First-principles data

Ti30Al45C25 (amorphous), quenched from the melt by PBEsol (remark: some light atoms bonded to each other; a learned potential made the glass) => DOS(EF) 0.49 states/(eV atom)
interstitial Ag in amorphous TiO2, charge state +1, averaged over the lowest-energy site in each cell by r2SCAN (remark: a learned potential made the glass) => Bader charge of Ag 0.72 e, net spin magnetization 0.0 Bohr magnetons
a-HfO2 (6.7 OH/nm²), surface Hf atom (bonded to 6 O, and to Cl of the adsorbate; 1.4 Å below the adsorbate-free surface's top heavy atom) beside intact adsorbed SiMeCl3, adsorption density 0.84 nm⁻² by r²SCAN ΔSCF on r²SCAN+rVV10 geometries (remark: its lab check passed, but had no case like this; one small patch, and a learned potential made the glass; at best metastable, as a reacted form is lower; a bond of the surface opens; less sure for a transition metal in a compound) => EB(Hf 4f7/2) − EB(substrate Hf 4f7/2) 0.72 eV, Hf 4f7/2 XPS shift due to initial-state effects, measured from the substrate's own peak 0.46 eV, final-state term of ΔEB(Hf 4f7/2) relative to the substrate peak 0.26 eV
low-density amorphous InGaZnO4 (5.53 g/cm³), O atom (bonded to 1 Ga and 2 Zn; 3.48 Å from the defect) at interstitial H (charge +1; as a hydroxyl; nearest metals Ga at 2.3 Å, Zn at 2.4 Å, Zn at 2.5 Å, Zn at 2.5 Å and Ga at 2.9 Å) by LAK on r²SCAN geometries (remark: such values missed their lab check; a learned potential made the glass) => ¹⁷O NMR quadrupolar coupling parameter C_Q 4.86 MHz
attack of HF2⁻, accompanied by NH4⁺, that cleaves the Si–O bond of Si(OSiH3)3-OSiH3 (a molecular model of SiO2) in water, associative route in 1 M pre-associated etchant with 3 extra explicit solvent waters by PBE0-D3(BJ)/SMD//B3LYP-D4 (remark: this method missed its lab check) => G(reactant complex) − G(separated reactants) at 25 °C 33.1 kJ mol⁻¹, Gibbs free energy of the first transition state (Si-F bond formation) relative to the separated reactants at 25 °C 62.4 kJ mol⁻¹, G(adduct intermediate) − G(separated reactants) at 25 °C 46.3 kJ mol⁻¹, G(TS2) − ΣG(isolated reactants) for Si–O bond breaking with 2 H transfers at 25 °C 60.6 kJ mol⁻¹, relative free energy of the product complex (PC) at 25 °C, with the sum of the isolated reactants set to zero 27.2 kJ mol⁻¹
α-cristobalite SiO2(101) surface with 4.9 single silanol groups per nm², surface O atom (bonded to H and Si, and to Zn of the adsorbate; donating an H bond to O; level with the adsorbate-free surface's top heavy atom) beside the adsorbed product of the step O-ZnMe* + O3 → O-Zn(OOOMe)* (earlier: ZnMe2 binds at O-H and loses Me as CH4), adsorption density 0.61 nm⁻² by r²SCAN on r²SCAN+rVV10 geometries (remark: the product may have lower forms) => initial-state Bader charge of O (no core hole) -1.47 e, atoms-in-molecules (AIM) charge on O with the core vacancy present and its charge counted -0.93 e
gas-phase dissociative electron attachment e⁻ + Mg(EtCp)F → MgF + EtCp⁻ by B2GP-PLYP-D3(BJ)//ωB97X-D3(BJ) (remark: not checked against measurements) => thermodynamic threshold energy at 0 K 1.73 eV
wurtzite aluminum nitride (P6_3mc), complex formed by a missing aluminum atom and a substitutional beryllium impurity at the aluminum site, charge -1, spin 3/2, about Cs symmetry, nucleus: N with 3 Al at 1.85 to 1.86 Å, 3.47 Å from the atom with the most spin, mean of 2 alike by HSE06 (remark: a state with opposed spins is lower; the ground state is unsure) => smallest-magnitude principal value of the ¹⁴N hyperfine tensor 1.80 MHz, nitrogen-14 hyperfine interaction tensor eigenvalue with the middle absolute value 1.88 MHz, largest-magnitude principal component of the nitrogen-14 hyperfine interaction 27.3 MHz, core contribution to A_iso(¹⁴N) -8.55 MHz
the reaction CN* → C* + N* on Ir(111) precovered with 5.8 N per nm², 1.03 nm² cell by optB88-vdW//rev-vdW-DF2 (remark: the same calculation in rev-vdW-DF2 missed its lab check on clean surfaces' barriers; the barrier may be too high, as the path starts above the reactants' lowest state) => activation energy (Ea) relative to the adsorbed reactant state 2.88 eV, Ea,rev (from separately adsorbed products) 1.52 eV, transition-state energy relative to that on the clean surface, both referenced to the gas phase 1.48 eV
orthorhombic (Pca2_1) Hf0.5Zr0.5O2(111) ferroelectric capacitor with Ru(0001) electrodes at zero bias, 6-cation-plane ordered-alloy film, hcp Ru electrodes strained to the film's in-plane lattice, abrupt monodomain model, P referenced to cubic fluorite, top electrode's interfacial plane replaced by W, polarization directed toward the top interface by RPBE on r²SCAN+rVV10 geometries (remark: not checked against measurements; the film became distorted at an interface) => E⊥ in the film (normal to the film plane, negative if opposing P) -3.1 MV/cm
BH3 adsorbed on Ru(0001) precovered with 1.3 hfac per nm², 1.59 nm² cell, hfac: hexafluoroacetylacetonate by optB88-vdW//rev-vdW-DF2 (remark: the same calculation in rev-vdW-DF2 missed its lab check on clean surfaces) => energy of adsorption (negative = exothermic) -2.83 eV
bare Ge(100) p(2×2) surface with tilted dimers, Sn atom (in C6H18N3Sn; bonded to 3 N, and to Ge of the surface) of the adsorbed product of the step Sn(NMe2)4 → Sn(NMe2)3* + NMe2*, adsorption density 0.78 nm⁻² by PBEsol ΔSCF on r²SCAN+rVV10 geometries (remark: not checked against measurements; the product may have lower forms; less sure, as electrons probably drifted into a level that the hole pulls down) => chemical shift of the Sn 3d5/2 binding energy relative to Sn bonded to 4 N in gaseous Sn(NMe2)4 -0.12 eV
HfO2 (polar orthorhombic Pca2₁) doped with Sc on 12.5% of the cation sublattice and charge-balanced by vacancies on 3.12% of O sites, (111) epitaxial film, biaxial strain of -2%, alloy modelled by one Hf28Sc4O62 SQS, spatially uniform switching via a tetragonal structure by r2SCAN (remark: not checked against measurements; includes an atom's hop to another site; the tetragonal structure is distorted) => barrier height for polarization switching 58.2 meV per formula unit, relative energy of the reversed state (initial state = 0, dopants not redistributed) 17.3 meV per formula unit, ferroelectric polarization Ps along c, half of the total reversal 2P_s 51.1 μC cm⁻²
In-Zn-O in the amorphous phase (In:Zn at. ratio 1:5), In atom (bonded to 5 O; 2.74 Å from the defect) at interstitial H (charge +1; as a hydroxyl; nearest metals Zn at 2.2 Å, Zn at 2.4 Å, Zn at 2.4 Å, Zn at 2.7 Å and In at 2.7 Å) by r2SCAN (remark: such values missed their lab check, which had only other elements; a learned potential made the glass; includes a lasting rearrangement of the glass) => ¹¹⁵In nuclear quadrupole coupling constant (C_Q) -224 MHz, ηQ 0.19
bare β-Si3N4(0001), O atom (bonded to H and C; donating an H bond to N) of intact adsorbed HCOOH, coverage 0.67 per nm² by r²SCAN ΔSCF on r²SCAN+rVV10 geometries (remark: not checked against measurements; the surface is metastable, as it has a lower form; at best metastable, as a reacted form is lower) => ΔBE(O 1s) vs. O bonded to H and C in HCOOH(g) -2.77 eV, ΔBE_i(O 1s) vs. gas-phase HCOOH, O bonded to H and C -1.04 eV, final-state (core-hole screening) contribution to ΔEB(O 1s), ref. O bonded to H and C in gaseous HCOOH -1.73 eV
In-Zn-O in the amorphous phase (In:Zn at. ratio 1:2), Zn atom (bonded to 3 O; to 4 O without the defect; 1.63 Å from the defect) at an O vacancy (charge 0; the missing O was bonded to 4 Zn; nearest metals Zn at 1.4 Å, Zn at 1.6 Å, Zn at 1.7 Å, Zn at 2.3 Å and Zn at 3.1 Å) by LAK on r²SCAN geometries (remark: such values missed their lab check; a learned potential made the glass) => ⁶⁷Zn quadrupole coupling C_Q (eQV_zz/h) -15.3 MHz